Computed values

formula  space group  system  method  d(Ge–O) for the 3 closest O neighboring Ge or its starting site [angstrom]  Ge–O bond-stretching force constant k (3 closest O among the neighbours of Ge and of its original site) [eV/Å²]  d(Ge–O) for the 4th–6th nearest O atoms among those neighbouring Ge or its original site [angstrom]  Ge–O bond-stretching force constant (4th to 6th closest O atoms among the neighbours of Ge and of its original site) [eV/Å²]
α-Al2O3  R-3c  Ge atom occupying an Al lattice site (GeAl), relaxed off-site Ge configuration, -3 charge state  r2SCAN  2.07  5.9  2.75  2.2